formula; case; functional; remark; result
Al(N(CH3)2)2(Me-amd)(ad) → Al(N(CH3)2)(Me-amd)(ad) + N(CH3)2(ad) (NiAl(110) slab, Al/Ni termination); Me-amd: N,N'-dimethylacetamidinate; rev-vdW-DF2; this method missed its lab check; "activation energy (Ea) relative to the adsorbed reactant state 0.33 eV; ETS relative to the gas-phase reactant -1.98 eV"
amorphous SiO2 film surface with an areal OH density of 4.1/nm²; "reaction [C2H3O2]* + Ru(cymene)(chd) → [C2H3O2]Ru(cymene)* + chd (Ru(cymene)(chd) = (1,3-cyclohexadiene)(p-cymene)ruthenium) at a full inhibitor layer of acetic acid (bound by AcOH + OH* → C2H3O2* + H2O; 3.4 per nm²), A = 1.45 nm² per cell"; r2SCAN+rVV10; "not checked against measurements; one patch of a glass that a learned potential made; the slab has a lower form"; reaction energy between isolated reactants and isolated products 2.82 eV
gas-phase dissociative ionization e⁻ + GaMe(NMe2) → GaMe + NMe2⁺ + 2 e⁻; -; PBE0-D3(BJ)//ωB97X-D3(BJ); "not checked against measurements; a ground state's spin is unsure; the ion is taken intact, though it has a lower isomer"; thermodynamic energy threshold E_thr at 0 K 10.22 eV
amorphous Ga-Zn oxide (Ga:Zn = 1:1); "Zn atom (bonded to 4 O; 3.50 Å from the defect) at interstitial H (charge -1; as a hydroxyl; nearest metals Zn at 2.5 Å, Ga at 2.6 Å, Zn at 2.6 Å, Zn at 2.6 Å and Zn at 2.6 Å)"; LAK on r2SCAN geometries; "such values missed their lab check; a learned potential made the glass; it may ionize in a larger cell; metals trap two of the electrons, and in HSE06 such forms are almost never as stable as charge +1; includes a lasting rearrangement of the glass"; QCC C_Q for Zn-67 -25.2 MHz
a free-standing (110) film of 6 cation layers cut from tetragonal (P42/nmc) HfO2; indexed on a 3.6 × 3.6 × 5.2 Å cell, with 1 × (O replaced by 2 F) on each face per 26 Å² cell; one-shot HSE06 on r2SCAN+rVV10 orbitals and geometries; "this method missed its lab check; it may have no barrier to the lower form; only metastable; the k-mesh can miss a band edge"; "bulk-referenced ionization potential on the side with the higher vacuum level 9.41 eV; ionization energy from the bulk VBM at the surface with the lower vacuum level 9.28 eV"
hydrogen-passivated Si(100)-2×1 surface with a single H on every dimer atom; "surface Si atom (bonded to 2 Si, and to 2 F of the adsorbate; level with the adsorbate-free surface's top heavy atom) beside reacted SF6 (split into F4S (with no bond to the surface) and 2 × F (on Si)), adsorbate coverage of 0.85 per nm²"; r2SCAN on r2SCAN+rVV10 geometries; other products may be lower; "net Bader charge of the silicon atom in the ground state 1.42 e; q_Bader(Si) with the core hole (hole charge included) 0.85 e"
bare copper(111) versus amorphous SiO2, OH coverage 4.1 nm⁻²; "initial uptake of isopropoxodimethylaluminium after the inhibitor butanethiol (100 Pa; a full layer wherever it stays), p_precursor = 10 Pa"; transition-state theory on optB88-vdW//r2SCAN+rVV10 (no better than guessing on published processes); "r2SCAN+rVV10 missed its lab check on sticking probabilities; first steps on ideal surfaces, not a film's selectivity; one patch of a glass that a learned potential made; the reference surface relaxed to a lower form; the slab has a lower form; this approach missed its lab check on selectivity; uptake on Cu(111) is rough; uptake on SiO2 may be too high"; "log10(R_Cu(111)/R_SiO2) for uptake at 150 °C -33.7; log10(R_Cu(111)/R_SiO2) for uptake at 250 °C -28.4"
Rh(111) surface under thermal ALD of Rh with [RhCl(PF3)2]2 and (CH3)3CNH2 supplied in turn; doses: 10 Pa for 2 s then 100 Pa for 10 s, with 5 s purges; a mean-field microkinetic model on optB88-vdW//rev-vdW-DF2 (worse than guessing on published processes); "this model missed its lab check; no growth of Rh; that may be false, as this functional puts deposition too far uphill"; "net Rh growth per cycle at 100 °C 0.00 atoms/nm²; net Rh growth per cycle at 200 °C 0.00 atoms/nm²; net Rh growth per cycle at 300 °C 0.025 atoms/nm²"